DFT results

[r²SCAN+rVV10] cubic LaS(100) on top of cubic PtP2(100): shortest distance across the interface = 2.83 Å, dipole-induced potential shift at the interface = -3.71 eV
[r²SCAN+rVV10] Fm-3m LaSe(100) on R-3m KNdS2(10-14): shortest distance across the interface = 2.90 Å, dipole-induced potential shift at the interface = -0.250 eV
[r²SCAN+rVV10] cubic ScSe(100) on top of columbite CaNb2O6(110): shortest distance across the interface = 1.97 Å, dipole-induced potential shift at the interface = -0.190 eV
[r²SCAN+rVV10] hexagonal Zn(0001) on top of hexagonal BeO(10-10): shortest distance across the interface = 2.27 Å, dipole-induced potential shift at the interface = 0.862 eV
[r²SCAN+rVV10] Pm-3m PrMg(111) on P-3m1 SrMg2Bi2(0001): shortest distance across the interface = 2.94 Å, dipole-induced potential shift at the interface = -0.693 eV
[r²SCAN+rVV10] P-6m2 WC(10-10) on P-3m1 La2O3(01-11), fit 3: shortest distance across the interface = 1.38 Å, dipole-induced potential shift at the interface = 2.01 eV
[r²SCAN+rVV10] anti-ThCr2Si2-type Gd2BiO2(101) on top of trigonal HfS2(0001): shortest distance across the interface = 2.73 Å, dipole-induced potential shift at the interface = -3.20 eV
[r²SCAN+rVV10] orthorhombic P(010) on top of cubic Cu3NbS4(110): shortest distance across the interface = 2.29 Å
[r²SCAN+rVV10] Fm-3m Ag(111) on Immm LiC(101): shortest distance across the interface = 2.76 Å, dipole-induced potential shift at the interface = 1.61 eV
[r²SCAN+rVV10] fcc Au(111) on top of orthorhombic CaCl2(100): shortest distance across the interface = 2.62 Å, dipole-induced potential shift at the interface = -0.780 eV
[r²SCAN+rVV10] Fm-3m Au(100) on P4/nmm AgLaOS(001), fit 2: shortest distance across the interface = 2.79 Å, dipole-induced potential shift at the interface = 0.901 eV
[r²SCAN+rVV10] tetragonal YSi2(001) on top of orthorhombic ZrGeTe4(010): shortest distance across the interface = 2.72 Å, dipole-induced potential shift at the interface = -0.151 eV